At the DFT (PBEsol) level, Al3Zn5P4 [Cm] shows a shear sound speed (polycrystalline) of 2.717 km/s and a Debye temperature from elastic constants of 359.7 K.
According to DFT (PBEsol), MgGa2S2Te2 [C2] has a shear sound speed (polycrystalline) of 2.064 km/s and a Debye temperature from elastic constants of 229.7 K.
At the PET-OMat-S (machine-learned potential) level, La2RuPtSi6 [Amm2] shows a shear sound speed (polycrystalline) of 2.920 km/s and a Debye temperature from elastic constants of 367.2 K.
According to DFT (PBEsol), GdCuMnGe2 [I-4m2] has a shear sound speed (polycrystalline) of 2.625 km/s and a Debye temperature from elastic constants of 339.4 K.
At the PET-OMAD-S (machine-learned potential) level, Cd4ZnHgSe6 [Cm] shows a shear sound speed (polycrystalline) of 1.635 km/s and a Debye temperature from elastic constants of 182.2 K.
At the DFT (PBEsol) level, SrCaMgSe3 [C2/c] shows a shear sound speed (polycrystalline) of 2.718 km/s and a Debye temperature from elastic constants of 306.5 K.
At the MACE-MPA-0 (machine-learned potential) level, Y6Pd2LiAg3 [I4mm] shows a shear sound speed (polycrystalline) of 2.070 km/s and a Debye temperature from elastic constants of 240.1 K.
According to DFT (PBEsol), CsAgCdSe2 [Cmme] has a shear sound speed (polycrystalline) of 1.208 km/s and a Debye temperature from elastic constants of 129.7 K.
At the DFT (PBEsol) level, Sc4SbAs3 [Pm-3m] shows a shear sound speed (polycrystalline) of 3.102 km/s and a Debye temperature from elastic constants of 371.3 K.
According to PET-MAD-S 1.6 (machine-learned potential), Ti4As4Te3Se [C2] has a shear sound speed (polycrystalline) of 2.884 km/s and a Debye temperature from elastic constants of 349.5 K.
According to DFT (PBEsol), Ba2Ca2Au4AsP3 [Cm] has a shear sound speed (polycrystalline) of 2.182 km/s and a Debye temperature from elastic constants of 255.0 K.
At the DFT (PBEsol) level, InGa6P7 [I-4m2] shows a shear sound speed (polycrystalline) of 3.380 km/s and a Debye temperature from elastic constants of 406.2 K.
At the MACE-MPA-0 (machine-learned potential) level, Sr2TaNbO7 [Cm] shows a shear sound speed (polycrystalline) of 2.084 km/s and a Debye temperature from elastic constants of 264.5 K.
According to PBE0-1/3, Ga2AlAsSe2S [Cm] has a shear sound speed (polycrystalline) of 2.558 km/s and a Debye temperature from elastic constants of 292.4 K.
At the PET-OMat-S (machine-learned potential) level, Sc3TlIn2Te6 [C2/m] shows a shear sound speed (polycrystalline) of 1.873 km/s and a Debye temperature from elastic constants of 195.7 K.
According to DFT (PBEsol), CsBaBr3 [Pnma] has a shear sound speed (polycrystalline) of 1.210 km/s and a Debye temperature from elastic constants of 118.0 K.
According to DFT (PBEsol), La2Ga2O2Se3S [Pmc21] has a shear sound speed (polycrystalline) of 2.461 km/s and a Debye temperature from elastic constants of 304.4 K.
According to MACE-MPA-0 (machine-learned potential), Au6Sn2Bi3Sb [Amm2] has a shear sound speed (polycrystalline) of 0.957 km/s and a Debye temperature from elastic constants of 110.1 K.
At the DFT (PBEsol) level, Mg4TaNbN6 [Cm] shows a shear sound speed (polycrystalline) of 2.991 km/s and a Debye temperature from elastic constants of 424.1 K.
According to DFT (r2SCAN), CoZn3Te4 [P-42m] has a shear sound speed (polycrystalline) of 2.068 km/s and a Debye temperature from elastic constants of 226.0 K.
According to HSE03, RhCuAl2 [P4/mmm] has a shear sound speed (polycrystalline) of 2.999 km/s and a Debye temperature from elastic constants of 423.9 K.
According to DFT (PBEsol), Pt3Pd6Tl2Cd [C2/m] has a shear sound speed (polycrystalline) of 1.686 km/s and a Debye temperature from elastic constants of 225.1 K.
At the DFT (PBEsol) level, GaAl3Sb4 [P-4m2] shows a shear sound speed (polycrystalline) of 2.546 km/s and a Debye temperature from elastic constants of 274.0 K.
At the DFT (PBEsol) level, Mo3Ag [Cmmm] shows a shear sound speed (polycrystalline) of 2.301 km/s and a Debye temperature from elastic constants of 309.5 K.
At the DFT (PBEsol) level, Fe3Ga2Al [P4/mmm] shows a shear sound speed (polycrystalline) of 3.503 km/s and a Debye temperature from elastic constants of 513.9 K.
At the DFT (r2SCAN) level, BaEu4Sc [P4/mmm] shows a shear sound speed (polycrystalline) of 1.278 km/s and a Debye temperature from elastic constants of 120.5 K.
At the PET-MAD-S 1.6 (machine-learned potential) level, Cs3KGaI5 [P1] shows a shear sound speed (polycrystalline) of 1.088 km/s and a Debye temperature from elastic constants of 96.49 K.
At the PET-OMAD-S (machine-learned potential) level, Sr3CaHg8 [Cm] shows a shear sound speed (polycrystalline) of 1.232 km/s and a Debye temperature from elastic constants of 137.9 K.
At the DFT (PBEsol) level, Ge7C [Pm] shows a shear sound speed (polycrystalline) of 3.072 km/s and a Debye temperature from elastic constants of 375.3 K.
At the DFT (PBEsol) level, Zr4WCr [P4/mmm] shows a shear sound speed (polycrystalline) of 1.771 km/s and a Debye temperature from elastic constants of 223.8 K.
At the MACE-MPA-0 (machine-learned potential) level, VCrNi8 [P4/m] shows a shear sound speed (polycrystalline) of 3.297 km/s and a Debye temperature from elastic constants of 491.1 K.
According to DFT (PBEsol), BeMg3SeTe3 [Cm] has a shear sound speed (polycrystalline) of 1.931 km/s and a Debye temperature from elastic constants of 211.6 K.